Calculated properties

BH$_{2}$(ads) on N(CH$_{3}$)$_{2}$-precovered Mo(321) with a N(CH$_{3}$)$_{2}$ areal density of 3.6 × 10^14 cm⁻², in-plane cell area 1.11 nm² by rev-vdW-DF2 (remark: this method missed its lab check on clean surfaces; the layer rearranges into a higher form than its reference, and a lower one may exist) => E$_{form}$ using BH$_{3}$ gas and H$_{2}$ gas as references -2.39 eV, ΔΔE_ads vs. clean surface (positive = weaker binding) 0.36 eV
GaN(0001) surface with 3/4 ML NH$_{2}$ and 1/4 ML NH$_{3}$ atop Ga, after substitution of Cl for 1.0 NH$_{2}$ per nm², reaction NH2(surface) + 1/2 Cl2(g) → Cl(surface) + 1/2 N2(g) + H2(g), surface area of 1.05 nm² per cell by r2SCAN+rVV10 (remark: not checked against measurements; the polar slab has an unscreened field) => mean ΔE$_{rxn}$ from zero up to this coverage -1.30 eV